DFT results

crystal	symmetry	theory	D(EF) [per eV per atom]
pentamagnesium digallide	Ibam	r²SCAN	0.35
BaAg2GaAl	Imm2	r²SCAN	0.33
RuNiZr2	P4/mmm	r²SCAN	0.51
In6Y5	Immm	r²SCAN	0.63
Be5Pd	F-43m	r²SCAN	0.15
TiCu2S4	Imma	r²SCAN	0.18
Ag5GaAl6	C2/m	r²SCAN	0.28
NaEuS2	R-3m	r²SCAN	0.63
Al3Y4	P6/mmm	r²SCAN	0.71
VRu2Ir	Amm2	r²SCAN	0.96
CuTlSe2	I-42d	r²SCAN	0.026
C14 Laves phase Cr2Ti	-	r²SCAN	0.53
Ir8Co	I4/mmm	r²SCAN	0.93
Zr6C2ON3	C2/m	r²SCAN	0.23
UCe2Se4	I-42d	r2SCAN+rVV10	0.68
GaPd6Fe	P4/mmm	r²SCAN	0.67
BiAc2HO	I-4m2	r²SCAN	0.035
Cu3Pd2Ba	P6/mmm	r²SCAN	0.29
Mg3RhPt2	P-3m1	r²SCAN	0.17
Sn4PdIr3La2	P-4m2	r²SCAN	0.64
SnSc2Te	I4_1/amd	r2SCAN+rVV10	0.18
InUI6	C2/m	r2SCAN+rVV10	0.29
YRh4P2	P42/mnm	r²SCAN	0.60
AuPd2AgO4	P2/m	r²SCAN	0.069
SnY6Si2	Immm	r²SCAN	0.49
Ga9Cu11	C2/m	r²SCAN	0.23
Sn5Ru3Y2	Ibam	r²SCAN	0.22
V2Fe3Ge	P63/mmc	r²SCAN	0.90
Al3AuTa2	P6_3/mmc	r²SCAN	0.21
ZrTeS	Pm	r2SCAN+rVV10	0.50
Pd2Co	Pnma	r²SCAN	0.60
Y2Fe7B3	P6/mmm	r²SCAN	0.26